{"formula": "Co2CeSi2", "sg": "I4/mmm", "case": "neutral Co antisite on the Ce site, supercell size: 25 atoms, reference: pure elements", "xc": "PBEsol", "ΔE_f [eV]": 3.6}
{"formula": "In4Sb3As", "sg": "P-43m", "case": "neutral As-on-In antisite, 32-atom cell, from the pure elements", "xc": "PBEsol", "ΔE_f [eV]": 1.3}
{"formula": "silicon diselenide", "sg": "Ibam", "case": "neutral native Se interstitial, silicon-rich, 48 atoms/cell", "xc": "LDA", "ΔE_f [eV]": 1.3}
{"formula": "IrCoCu2Al4", "sg": "Cmm2", "case": "neutral Co vacancy, 32-atom cell, from the pure elements", "xc": "SevenNet-l3i5 (machine-learned potential)", "ΔE_f [eV]": 1.2}
{"formula": "Mo2STe3", "sg": "P3m1", "case": "neutral S-on-Mo antisite (next to 6 Te), 24-atom cell, from the pure elements", "xc": "rev-vdW-DF2", "ΔE_f [eV]": 2.2}
{"formula": "AgScO2", "sg": "P63/mmc", "case": "neutral Ag antisite on the Sc site, supercell size: 32 atoms, reference: pure elements", "xc": "PBE", "ΔE_f [eV]": 9.6}
{"formula": "6R-calcium disilicide", "sg": "R-3m", "case": "neutral native Si interstitial, silicon-rich, 24 atoms/cell", "xc": "PBE", "ΔE_f [eV]": 2.1}
{"formula": "chalcopyrite MgSnAs2", "sg": "I-42d", "case": "neutral As interstitial, 32-atom cell, from the pure elements", "xc": "PET-OMat-S (machine-learned potential)", "ΔE_f [eV]": 1.7}
{"formula": "NiCo2Si6", "sg": "Immm", "case": "neutral Si antisite on the Co site, supercell size: 36 atoms, reference: pure elements", "xc": "PET-OMat-S (machine-learned potential)", "ΔE_f [eV]": 3.3}
{"formula": "MoTaSe2Te2", "sg": "P3m1", "case": "neutral interstitial H, supercell size: 24 atoms, reference: pure elements", "xc": "PET-OMat-S (machine-learned potential)", "remark": "doubtful: it includes the strain energy of another functional's geometry", "ΔE_f [eV]": -0.6}
{"formula": "TaTiSi2", "sg": "Cmmm", "case": "neutral Ta vacancy, 32-atom cell, from the pure elements", "xc": "PBEsol", "remark": "doubtful: it includes the strain energy of another functional's geometry", "ΔE_f [eV]": 2.1}
{"formula": "Al4GaSc3N8", "sg": "R-3m", "case": "neutral N monovacancy (next to 3 Al, 1 Ga and 2 Sc), supercell size: 32 atoms, reference: pure elements", "xc": "rev-vdW-DF2", "remark": "doubtful: it includes the strain energy of another functional's geometry", "ΔE_f [eV]": 3.8}
{"formula": "IrWO6", "sg": "P4/mmm", "case": "neutral W monovacancy, supercell size: 32 atoms, reference: pure elements", "xc": "PBE", "ΔE_f [eV]": 14.3}
{"formula": "SnGe2Sb2Te6", "sg": "Cm", "case": "neutral Te monovacancy (site 6 of 6), supercell size: 33 atoms, reference: pure elements", "xc": "LDA", "remark": "doubtful: it includes the strain energy of another functional's geometry", "ΔE_f [eV]": 1.9}
{"formula": "ReO3-type scandium fluoride", "case": "neutral interstitial H, scandium-rich, 32 atoms/cell", "xc": "vdW-DF-cx", "remark": "doubtful: it includes the strain energy of another functional's geometry", "ΔE_f [eV]": 2.2}
{"formula": "cobalt aluminide", "sg": "P213", "case": "neutral Al antisite on the Co site, aluminum-rich, 32 atoms/cell", "xc": "PBE", "ΔE_f [eV]": -0.5}
{"formula": "BiSb3SeTe5", "sg": "Cm", "case": "neutral Te vacancy (site 4 of 5), 30-atom cell, from the pure elements", "xc": "PBEsol+D3(BJ)", "remark": "doubtful: it includes the strain energy of another functional's geometry", "ΔE_f [eV]": 2.1}
{"formula": "Ga3InN4", "sg": "P3m1", "case": "neutral Ga monovacancy (site 2 of 3), supercell size: 32 atoms, reference: pure elements", "xc": "LDA", "remark": "doubtful: it includes the strain energy of another functional's geometry", "ΔE_f [eV]": 7.8}
{"formula": "ZrPtSi2", "sg": "Pmc21", "case": "neutral Zr vacancy, 32-atom cell, from the pure elements", "xc": "PBE", "remark": "doubtful: it includes the strain energy of another functional's geometry", "ΔE_f [eV]": 2.0}
{"formula": "AlGa2InO6", "sg": "Cm", "case": "neutral O monovacancy (next to 2 Al and 1 Ga), supercell size: 30 atoms, reference: pure elements", "xc": "PBE", "ΔE_f [eV]": 4.5}
{"formula": "Ga2InNAs2", "sg": "P3m1", "case": "neutral As monovacancy (next to 4 Ga), supercell size: 24 atoms, reference: pure elements", "xc": "MACE-MPA-0 (machine-learned potential)", "ΔE_f [eV]": 2.5}
{"formula": "LiAgO", "sg": "P-42m", "case": "neutral O vacancy (next to 2 Ag and 2 Li), 24-atom cell, from the pure elements", "xc": "PBEsol", "remark": "doubtful: it includes the strain energy of another functional's geometry", "ΔE_f [eV]": 2.8}
{"formula": "α-quartz germanium dioxide", "case": "neutral native O interstitial, oxygen-rich, 27 atoms/cell", "xc": "SevenNet-0 (machine-learned potential)", "ΔE_f [eV]": 2.0}
{"formula": "ZnO", "sg": "P42/mnm", "case": "neutral O interstitial, under +3% of biaxial strain in the (001) plane, 32-atom cell, O-rich", "xc": "PBEsol", "ΔE_f [eV]": 1.2}